First-principles data

Mg4P2Se (space group P4/mmm); PET-OMat-S (machine-learned potential); enthalpy of formation -0.51 eV per atom
Y3Sc4N7 (space group C2/m), -2.4% biaxial strain in the (001) plane; GGA-PBE; distance from Y to its farthest first-shell neighbor 2.431 angstrom; lattice strain Δd/d0 of the (001) planes 1.343 %
ordered Ga0.8Al0.2As0.2P0.2Sb0.6 (space group P1), P1 order with 60% unlike pairs; GGA-PBE; energy relative to the P1 ordering with 80% unlike pairs 1.150 meV per atom
NbTa2Si6 (space group C2/m); PET-MAD-S 1.6 (machine-learned potential); Voigt–Reuss–Hill shear modulus 135.7 GPa; Hill-averaged Young's modulus 314.3 GPa
cubic perovskite RbMgF3 (space group Pm-3m); r²SCAN; static k value 5.8
Li3AsO4 (space group Pmn21); HSE06@PBE; calculated smallest direct gap 6.286 eV
SrCeAlO4 (space group I4mm); mBJ; largest local spin magnetic moment μ_spin 0.841 Bohr magnetons
ZrPtS2Se2, 2D form, -0.75% biaxial strain in its plane; GLLB-SC; me* 0.40 m0